Simulation summary

Task: estimate the optB88-vdW//rev-vdW-DF2 result for HCOOH on Ru(10-15) with 1.2 dmpd nm⁻² preadsorbed (1.69 nm² cell, dmpd: 2,4-dimethylpentadienyl) (remark: the same calculation in rev-vdW-DF2 missed its lab check on clean surfaces).
Answer: energy of adsorption (negative = exothermic) -1.32 eV